We ran ωB97M-V/SMD//B3LYP-D4 on the cleavage of the Ge–Si bond by aqueous NH₂O⁻ in the Ge(OH)₃-SiH₃ cluster model of SiGe (1 M etchant, 3 more waters treated explicitly, associative channel) (remark: this method missed its lab check; B3LYP-D4 and ωB97M-V disagree, so the saddle may be misplaced; ωB97M-V's barriers for Ge and SiGe are far above those from measured etch rates) and found that its Gibbs energy of activation at 25 °C taken as the largest increase from the reactants or any preceding minimum is 99.4 kJ mol⁻¹, its log10 of the Eyring rate constant per bond (s⁻¹) at 25 °C and 1 M etchant is -4.6 and its log10 of the bimolecular Eyring rate constant per bond (L mol⁻¹ s⁻¹, 25 °C, dilute limit) is -2.4. We ran DD-PBE0 on r2SCAN geometries on an extra Ni atom in low-density amorphous SiO₂ (charge q = +1, average of all cells) (remark: not checked against measurements; the glass is a bond-switching model) and found that its energy barrier to migrate 10 Å from the most stable site is 0.80 eV. We ran rev-vdW-DF2 on an ordered monolayer of the phosphonic acid C2H7O3P (R-PO(OH)2 → RPO3H* + ½ H2, R = ethyl) on bare Ni(111) (3.21 molecules per nm², 1 per cell) (remark: not checked against measurements) and found that its reaction energy per molecule relative to the uncoated surface and gas-phase molecules (negative = favorable) is -1.56 eV, its grafting energy per unit area from the vapour onto the ungrafted surface (negative = favourable) is -5.0 eV/nm² and its work function of the bare surface is 5.36 eV. We ran transition-state theory on HSE06-D3(BJ)//r2SCAN+rVV10 on the reaction O-H* + InCp → O-In* + CpH (first ligand exchange) on hydroxylated α-Al₂O₃(0001) with 15.3 bridging OH per nm² (1.37 nm² supercell) (remark: r2SCAN+rVV10 missed its lab check on barriers) and found that its log_10 k(300 °C) for barrier crossing by the adsorbed reactant (k in s⁻¹) is 2.1 and its log_10 k(400 °C) for barrier crossing by the adsorbed reactant (k in s⁻¹) is 3.7. We ran RPBE on a single Pt adatom at an A step (with a square microfacet) of Os(0001) (remark: the same calculation in r2SCAN+rVV10 missed its lab check on metal adatoms) and found that its adatom adsorption energy at the lower step edge, referenced to the isolated atom (negative if bound) is -5.872 eV. We ran r2SCAN+rVV10//rev-vdW-DF2 on the H₂O* → OH* + H* step on the (101̄5) facet of Ru precovered with 0.6 p-cymene per nm² (1.69 nm² cell, cymene: p-cymene) (remark: the same calculation in rev-vdW-DF2 missed its lab check on clean surfaces' barriers; the search may have missed a lower arrangement of the layer; the clean surface's cell may differ in width) and found that its E_TS(covered) − E_TS(clean), both relative to the gas phase is 0.23 eV. When Cl on N's site beside Cl on N's site in free-standing monolayer h-BN is calculated with r2SCAN+rVV10 (remark: the same atoms are lower as another defect; an unsure charge correction; such values missed their lab check), the charge-state transition level (2+/+) referenced to the VBM is -0.92 eV, the ε(+2/+1) vs. vacuum is -6.96 eV, the charge-state transition level (−/2−) referenced to the VBM is 5.84 eV and the ε(-1/-2) vs. vacuum is -0.20 eV. We ran HSE on substitutional Ru on the In site in bixbyite diindium trioxide (charge +1, spin 1, on the In site with 6 O at a mean 2.18 Å, about Ci symmetry, nucleus: O with 1 Ru at 1.97 Å and 3 In at 2.22 to 2.30 Å, 1.97 Å from the atom with the most spin, mean of 2 alike) and found that its ¹⁷O HFC principal value A_ii (lowest in magnitude) is -6.04 MHz, its ¹⁷O A-tensor eigenvalue of intermediate magnitude is 6.54 MHz, its principal component of A(¹⁷O) with the largest absolute value is -8.83 MHz and its core correction A_1c to the ¹⁷O Fermi-contact hyperfine coupling is 5.61 MHz. We ran r²SCAN on Si diffusing by the vacancy mechanism in Au (gold) in Fm3̄m (occupying the Au lattice site, associated with a missing Au atom) (remark: not checked against measurements; the host rearranges differently round the pair and the lone vacancy) and found that its solute–vacancy binding enthalpy at 0 K (positive when the pair is bound) is 0.24 eV. When diffusive transport of silver along the Cu(111)/TiN(111) coincidence interface (TiN terminated by N) (4:3 heterointerface supercell, azimuthal angle 30°, misfit strain of -2.4% and -2.4% accommodated in TiN) is calculated with RPBE (remark: the same calculation in r2SCAN missed its lab check; an idealized interface), the migration barrier of the Ag_Cu–V_Cu complex in the [1̄01] direction is 0.59 eV and the migration barrier of the Ag_Cu–V_Cu complex in the [12̄1] direction is 0.59 eV. We ran LDA on r2SCAN+rVV10 geometries on a parallel-plate capacitor of wurtzite-type AlN(0001) with both Pt(111) plates grounded (8 cation planes thick, fcc Pt strained to fit the film, abrupt single-domain model, with 1/3 N removed for each outermost cation at its top interface) (remark: not checked against measurements; an electrode reconstructed) and found that its ΔΦ_Bn (mean of top and bottom interfaces, up minus down polarization) is -0.67 eV and its energy difference between polarization states (up minus down) is 0.67 J/m^2. When an O vacancy in the near-interface region of amorphous Al₂O₃ on a single WSe₂ layer (z = 2.5 Å into a-Al₂O₃ (z = 0 at interface 2), bonding neighbors: 3 Al) is calculated with HSE06+D3(BJ) (remark: one site in one model; not converged with the cell's size; a lower structure may be missing; this method missed its lab check; includes rebonding), the ΔQ (+2/0) is 13.4 amu^½ Å. We ran rev-vdW-DF2 on NiCl₂(ad) + Al(N(CH₃)₂)2(ad) → NiCl(ad) + Al(N(CH₃)₂)2Cl(ad) on NiAl(100) (Al-terminated) (remark: the saddle is only one stage's, and another may be higher; DFT didn't follow the whole path) and found that its d_TS(Ni-Cl), breaking bond is 2.37 Å, its TS Al···Cl distance (bond formation) is 3.16 Å, its magnitude of the TS imaginary frequency with the slab atoms held fixed is 38 cm^-1, its net charge on the adsorbate at the saddle point (Bader partitioning) is -2.95 e and its zero-point energy correction to the forward activation energy is -0.04 eV. When the gas-phase dissociative ionization e⁻ + Si(nBu)Cl3 → Si(nBu)Cl2⁺ + Cl + 2 e⁻ is calculated with CCSD(T)//ωB97X-D3(BJ) (remark: not checked against measurements), the E_th (thermochemical, 0 K) is 11.60 eV. When an O atom (neighbours Ga at 1.82 Å (which has 4 O), Zn at 1.91 Å (4 O), In at 2.13 Å (6 O)) in amorphous InGaZnO_x (In/Ga/Zn molar ratio 3/1/2) (defect-free quenched configuration #7, spectral broadening 1 eV, measured ZnO peak used as the energy calibration standard) is calculated with r2SCAN with a full core hole (remark: such values missed their lab check; a learned potential made the glass), the oxygen K-edge XAS onset (0.25 Mb cross-section threshold) is 532.18 eV, the O K-edge absorption centroid position in the 528–548 eV window is 538.42 eV, the O K-edge XAS peak position (1st of 2 peaks) is 534.5 eV and the O K-edge absorption peak energy (2nd of 2 peaks) is 536.8 eV. We ran r2SCAN+rVV10//rev-vdW-DF2 on Rh(hfac)(CO)2 adsorbed on Rh(111) precovered with 4.5 C2H5 per nm² (1.57 nm² cell, hfac: hexafluoroacetylacetonate) (remark: the same calculation in rev-vdW-DF2 missed its lab check on clean surfaces; the slab's lower magnetic state isn't used) and found that its ΔE_ads (negative for stable adsorption) is -2.95 eV and its ΔE_ads relative to the clean surface (positive = weaker adsorption) is 1.31 eV. We ran ωB97M-V with measured sublimation enthalpies on the reaction Mo(acac)3(g) + 3/2 CH3CH(CH3)OH(g) → Mo(s) + 3/2 CH3C(CH3)O(g) + 6 C2H4(g) + 3 CO2(g) (acac: acetylacetonate) (remark: this method missed its lab check) and found that its reaction enthalpy at 298 K is 4.48 eV. When Co(CO)₂* → Co(CO)* + CO* on AlCl-precovered (5.5 nm⁻²) Al/Co-terminated CoAl(110) (surface cell area 0.91 nm²) is calculated with rev-vdW-DF2 (remark: this method missed its lab check on clean surfaces' barriers; no saddle, as the path falls straight to the products; the top lies below the separated reactants or products), the energy at the proposed path's maximum minus that of the non-interacting adsorbed products is 0.30 eV. We ran LAK ΔSCF on r2SCAN geometries on an O atom (of a hydroxyl; neighbours Ga at 1.98 Å (which has 5 O), Ga at 2.01 Å (5 O); H at 0.970 Å; 0.97 Å from the defect) at interstitial H (charge -1; as a hydroxyl; nearest metals Ga at 2.4 Å, Ga at 2.5 Å, Ga at 2.8 Å, Ga at 3.0 Å and Ga at 3.0 Å) in amorphous Ga2O3 (remark: a learned potential made the glass; metals trap two of the electrons; includes a lasting rearrangement of the glass; without the cell's charged background, about 0.2 eV higher per unit of positive charge) and found that its E_B(O 1s) − ⟨E_B(O 1s, defect-free film)⟩ is 0.62 eV. We ran optB88-vdW//rev-vdW-DF2 on CH3CHCH3 adsorbed on Si/Ti-terminated Ti5Si3(0001) (remark: the same calculation in rev-vdW-DF2 missed its lab check; the program warned about an electronic state) and found that its formation energy with CH₄(g) and H₂(g) as reference states is 0.50 eV. When dissolved Y in CuAl₂ (copper dialuminide) in I4/mcm (Δμ_i ≤ 0 and vacancy E_f ≥ 0 as the only bounds on the rich limits, no limits from other compounds) is calculated with r²SCAN (remark: this method missed its lab check; this route is in doubt), the equilibrium activation energy Q for diffusion via Al vacancies in the Cu-rich limit, measured from its lowest-energy site is 1.69 eV and the equilibrium E_a for Al-vacancy-assisted diffusion from the ground-state site, Al-rich is 1.93 eV. We ran GGA-PBEsol on the band of the antisymmetric C-H stretch of CH2 bonded to C and O (mixed with the antisymmetric C-H stretch of CH3 bonded to C; one mode per cell) at the reacting site after the step O-H* + SiMe3(OEt) → O-SiMe2(OEt)* + CH4 on amorphous SiO₂ with 4.1 OH/nm² (cell area 1.5 nm²) (remark: not checked against measurements; one small patch, and a learned potential made the glass; the product may have lower forms) and found that its IR intensity per cell with the field normal to the surface is 0.6 km/mol. When substitutional N on the O site adjacent to substitutional Li on the Mg site in MgO (magnesium monoxide) in Fm3̄m (charge -1, spin 1/2, about C4v symmetry, nucleus: O with 5 Mg at 2.04 to 2.08 Å and 1 Li at 2.17 Å, 3.03 Å from the atom with the most spin, mean of 4 alike) is calculated with HSE, the ¹⁷O HFC principal value A_ii (lowest in magnitude) is -1.77 MHz, the ¹⁷O A-tensor eigenvalue of intermediate magnitude is -1.77 MHz, the principal component of A(¹⁷O) with the largest absolute value is -9.97 MHz and the core correction A_1c to the ¹⁷O Fermi-contact hyperfine coupling is 2.03 MHz. When the reaction Ir(Me-amd)(CO)2* → Ir(Me-amd)(CO)* + CO* on Ir(111) precovered with 11.2 Al per nm² (1.61 nm² cell, Me-amd: N,N'-dimethylacetamidinate) is calculated with r2SCAN+rVV10//rev-vdW-DF2 (remark: the same calculation in rev-vdW-DF2 missed its lab check on clean surfaces' barriers; the barrier may be far too high, as the path may not begin at the reactant's lowest pose; the surface itself rearranges; the search may have missed a lower arrangement of the layer), the E_TS − E(gas-phase reactant) is -2.75 eV. When substitutional S on the O site in HfZrO₄ (hafnium zirconate) in P2₁ (ordered alloy, 2a site coordinated by 2 Zr, 1 Hf and 1 O at an average distance of 2.21 Å) is calculated with HSE (remark: a further charge may be stable; a charge may not be stable), the highest stable charge q is 6 e. We ran LAK ΔSCF on r2SCAN geometries on a Zn atom (neighbours O at 1.89, 2.09 and 2.11 Å; H at 1.67 Å; nearest metal Ga at 2.70 Å; 1.67 Å from the defect) at an O vacancy holding one H (charge -1; as H on metal; the missing O was bonded to 2 Ga and 1 Zn; nearest metals Ga at 1.4 Å, Ga at 1.8 Å, Zn at 2.8 Å, Ga at 3.2 Å and Ga at 3.3 Å) in amorphous ternary oxide containing gallium and zinc in a mole ratio of 5 to 1 (remark: not checked against measurements; a learned potential made the glass; metals trap two of the electrons; without the cell's charged background, about 0.2 eV higher per unit of positive charge) and found that its E_B(Zn 2p) − ⟨E_B(Zn 2p, defect-free film)⟩ is 0.19 eV. We ran HSE on tetragonal (P42/nmc) Hf₀.₅Zr₀.₅O₂:La,F with La at a cation-site fraction of 12.5% and F at an anion-site fraction of 6.25% (unstressed, disorder represented by a single Hf₁₄Zr₁₄La₄O₆₀F₄ quasirandom cell) (remark: not checked against measurements; the tetragonal cell is distorted, and is tetragonal only on average) and found that its orientationally averaged ε_∞ is 4.35. When the gas-phase ion-pair formation e⁻ + Mg(SiMe3)Cl → Mg(SiMe3)⁺ + Cl⁻ + e⁻ is calculated with r2SCAN-D4//ωB97X-D3(BJ) (remark: not checked against measurements), the E_th (thermochemical, 0 K) is 7.13 eV. We ran HSE06 on r2SCAN geometries on an O atom (bonded to 4 In at 2.15 to 2.34 Å) in amorphous ternary oxide containing indium and zinc in a mole ratio of 5 to 1 (quenched, defect-free, sample ID 4) (remark: such values missed their lab check; a learned potential made the glass) and found that its ¹⁷O C_Q is 2.10 MHz. When polar orthorhombic (Pca21) ZrO2 with La on 6.25% of the cation sites, compensating vacancies on 1.56% of the O sites and uncompensated vacancies on 3.12% of the O sites (stress-free, one quasi-random Zr30La2O61 cell, uniform polarization reversal with oxygen crossing the cation planes, through Pbcm) is calculated with DFT-LDA (remark: not checked against measurements; an electronic state is unsure), the energy of the switched state relative to the initial state, with the dopant sites unchanged is 5.7 meV per formula unit. When Cu on Si's site in Si2N2O in Cmc21 (net spin 1 μB at charge -2 and 0 μB at charge -3) is calculated with DD-r2SCAN, the ΔQ (-2/-3) is 1.82 amu^½ Å and the maximum atomic displacement between charge states -2 and -3 is 0.21 Å. When substitutional Cu on the Ge site in cristobalite-like germanium(IV) selenide in I4̄2d is calculated with r2SCAN+rVV10 (remark: this charge state isn't settled), the distance between Cu and its nearest neighbor Se in the 0 charge state is 2.29 Å, the Cu dopant offset from the lattice site at q = 0 is 1.09 Å, the distance between Cu and its nearest neighbor Se in the -1 charge state is 2.33 Å and the Cu dopant offset from the lattice site at q = -1 is 0.22 Å.